Simulation summary

formula	symmetry	method	mean atomic volume [Å³/atom]
Ti4PdCu	#65	r²SCAN	15.7